Calculated properties

hafnium dioxide (space group P2_1/m, No. 11) by r2SCAN+U -> net spin moment 0.00 μB/atom
NiZn2Al (space group Pmma, No. 51) by r²SCAN -> net spin moment 0.00 μB/atom
BiNi2AlO6 (space group P4/nmm, No. 129) by r2SCAN+U+rVV10 -> V/N 10.7 Å³/atom
CoPtGa2Te6 (space group P2_1/m, No. 11) by r2SCAN+rVV10 -> density 6.98 g/cc, formation energy with respect to competing phases 27 meV atom⁻¹, crystal binding energy relative to isolated atoms 3.55 eV atom⁻¹, electronic density of states at the Fermi level N(E_F) 0.19 per eV per atom